First-principles data

compound & method & remark & electron barrier [eV] & hole barrier [eV] \\
\hline
monolayer GaTe on Cd(0001) & r2SCAN+rVV10 with HSE06 band edges & this method failed a lab check: a barrier's change between two contacts, against spectra & 0.329 & 1.794 \\
single-layer WS₂/Fe(100) & r2SCAN+rVV10 with HSE06 band edges & this method failed a lab check: a barrier's change between two contacts, against spectra & 0.50 & 1.566 \\
Ni4B3 on AlAs(110) & r2SCAN with HSE06 band edges & this method failed its lab check & 0.81 & 1.18 \\
film of hexagonal Ta₃AlC₂(0001) on rhombohedral KLaO₂(101̄4) & r2SCAN+rVV10 with HSE06 band edges & this method failed a lab check: a barrier's change between two metals on one substrate & 1.27 & 3.86 \\